Simulation summary

TASK predicts that the (V_O + F) complex near the SiO2/Si0.5Ge0.5(001) interface, Si0.5Ge0.5 relaxed (0.0 Å into the amorphous SiO2 from interface 1) (remark: one site in one model; a metastable level in HSE06; its depth differs with its charge; the same calculation in HSE06 missed its lab check) has an E_t − E_v (+1/0), Si0.5Ge0.5 of 0.04 eV and an E_t − E_v (0/-1), Si0.5Ge0.5 of 0.42 eV.